Computed values

CdI2-type magnesium bromide was studied in GW (G0W0@PBE), where its theoretical band-gap energy equals 6.56 eV. When it is measured, the band gap is 8.2 eV. Within DFT (PBE), hexagonal RhAl (rhodium aluminide) in P6_3/mmc, hexagonal is found to have an average volume per atom of 14.4 A^3/atom. Within DFT (PBEsol), orthorhombic CGeSn2 in I2_12_12_1, orthorhombic (+2.4% equibiaxial strain in (001)) is found to have an average volume per atom of 21.3 A^3/atom. Sr2ZrSnO6 in I4/m was studied in BLYP, where its theoretical band-gap energy equals 3.15 eV. Within mBJ, perovskite yttrium chromite (sheared by +3.6% between the [100] and [001] axes) (remark: not the ground state) is found to have a magnetic moment of 0.60 μB/atom. monoclinic AlGaN3Y in Cm, monoclinic (ordering with Cm symmetry, 29% of pairs unlike) was studied in DFT (PBE), where its crystal density equals 4.809 g/cm3, its ⟨dNN⟩ equals 1.987 Å, its unit-cell edge length a equals 5.859 Å, its b-axis length equals 10.26 Å, its c equals 10.46 Å and its cell angle beta (conventional cell) equals 90.00 deg. cubic CoFe2O4 (cobalt ferrite) in Fd-3m, cubic (-3% equibiaxial strain in (001)) was studied in DFT (PBE), where its magnetic moment equals 0.71 μB/atom. In the lab, unstrained CoFe2O4 (inverse spinel, Fd-3m) shows a saturation moment per atom of 0.529 μB (extrapolated to 0 K). monoclinic ordered In0.2Ga0.8As0.5Sb0.5 in Cm, monoclinic (+2% equibiaxial strain in (001)) was studied in HSE06 hybrid DFT (remark: doubtful: the step to a band edge, which was taken from another method's bands, may not hold here), where its theoretical band-gap energy equals 0.00 eV. cubic FeSiZn2 in Fm-3m, cubic (12 GPa) was studied in DFT-LDA, where its D(E) averaged from about 0.2 eV below to about 0.2 eV above EF equals 0.798 states/eV per atom, its near-EF spin polarization equals -11.81 % and its largest local magnetic moment (spin contribution) equals 0.334 Bohr magnetons. tetragonal GaLaNi2Si in I4mm, tetragonal was studied in DFT (PBE), where its average volume per atom equals 17.3 A^3/atom. Within PET-OMat-S (machine-learned potential), VNbO4 in Cmmm (+0.5% biaxial strain in the (001) plane) is found to have an average volume per atom of 11.7 A^3/atom. Within PET-OMat-S (machine-learned potential), YSc6N7 in R-3m is found to have a shear modulus (VRH average) of 143.2 GPa, a VRH Young's modulus of 342.2 GPa, an elastic stiffness coefficient c11 of 380.5 GPa, an elastic stiffness coefficient c12 of 94.72 GPa, an elastic stiffness coefficient c13 of 84.41 GPa and an elastic stiffness coefficient c33 of 394.8 GPa.